Computed values

aqueous cleavage of the Si-Sb bond of SiH2(OH)-SbH2 (a cluster model of antimony-doped silicon) by HF, with 3 extra explicit water molecules and 1 M etchant, via an associative route by PBE0-D3(BJ)/SMD//B3LYP-D4 (remark: this method missed its lab check) -> Gibbs free energy barrier at 25 °C (largest rise from the reactants or any preceding minimum) 55.5 kJ mol⁻¹, lg(k/s⁻¹) per bond from Eyring theory at 25 °C and c(etchant) = 1 mol/L 3.1
NiCl$_{2}$ (10$\bar{1}$4) surface, reaction Ni* + 2 Cl* + 2 pyridine(g) → Ni vacancy + NiCl2(py)2(g) (py = pyridine) at a top Ni atom (originally bonded to 5 Cl), A = 1.44 nm² per surface cell by r2SCAN+rVV10 (remark: not checked against measurements; a structure isn't fully relaxed; another spin state is close in energy) -> ΔE$_{rxn}$ per atom removed (overall reaction) 0.70 eV